Calculated properties

At the HISS level, ZrNb2ReS8 (P3m1) (-0.8% biaxial strain in the (0001) plane) shows a calculated band gap of 0.00 eV.
According to DFT (r2SCAN), Mg$_2$SnTe$_3$ (No. 71) has a formation enthalpy of -0.71 eV/atom.